## Nb3S2Te4 (P3m1)
vdW-DF results
DOS near EF (about ±0.2 eV): 1.149 states/eV per atom